formula  symmetry  theory  energy of mixing from Ag2ZnSiSe4 and Ag2ZnSiS4 in the I-4 structure [meV/atom]
Ag2ZnSiSeS3  P1  HSE06  3.396